DFT results

DFT (r2SCAN) run on TaCrZn intermetallic (R3̄m, #166) finished: calculated energy gap = 0.00 eV
hybrid DFT (HSE06) run on Tm₂H₄Se (R3̄m, #166) (remark: 4f levels left out) finished: calculated energy gap = 1.84 eV
hybrid DFT (HSE06) run on RbNaOs₂O₈ (rubidium sodium osmium oxide) (C2/m, #12) finished: calculated energy gap = 1.54 eV
hybrid DFT (HSE06) run on C15H10Cl2N4O2 (P-1) finished: calculated energy gap = 3.59 eV